Calculated properties

ordered In1.5Ga0.5O3 (space group R3), +1.5% biaxial strain parallel to (0001)
functional: GLLB-SC
electron effective mass: 0.23 m₀

Ti2SiO6 (space group C2), under uniaxial strain of -3% in the [001] direction
functional: AM05
remark: doubtful
electron effective mass: 1.52 m₀

thallium bismuth sulfide (space group R-3m)
functional: DFT-PBE
electron effective mass: 0.17 m₀

ordered K0.5Na0.5NbO3 (space group R3m), [0001]–[1-100] shear strain: +1.2%
functional: DFT-r2SCAN
electron effective mass: 0.79 m₀

hexagonal zinc selenide
functional: DFT-PBEsol
electron effective mass: 0.09 m₀
measured: ZnSe (F-43m): electron mass = 0.16 m_e (zone-centre band edge, estimated for 0 K)

SnSiO4 (space group P2), +2% uniaxial strain along [010]
functional: DFT-PBEsol
electron effective mass: 0.46 m₀

ordered CuIn0.75Ga0.25O2 (space group P2/m), under uniaxial strain of +2% in the [100] direction
functional: DFT-PBEsol
electron effective mass: 0.48 m₀

HfSn3O8 (space group P-42m), P = 2 GPa
functional: revPBE
electron effective mass: 0.23 m₀